Calculated properties

[PBE] rhombohedral LuFeCrO₄ in R3m, +2.4% uniaxial deformation along [0001]: volume = 12.4 Å³ per atom